First-principles data

Calculations on trigonal BaCa2Se3 (No. 164) with r²SCAN with spin–orbit coupling yield a valence-band ΔSO of 0.40 eV, a spin splitting ΔEVB of 0.00 meV, a linear spin-splitting coefficient for holes of 0.00 eV Å, a conduction-electron spin splitting of 0.00 meV and a linear spin-splitting coefficient of the conduction band of 0.00 eV Å.

With DFT (r2SCAN), we obtain for tetragonal FeNiPd (No. 107) a logarithmic derivative of the magnetic moment with respect to volume of 0.48 and an incompressibility K of 186 GPa.